First-principles data

r2SCAN predicts that orthorhombic BaF4ORu in No. 57 has a F 2p PDOS per atom integrated over occupied states of 5.7 and a F 2p-band center vs. VBM (occupied states) of -4.84 eV.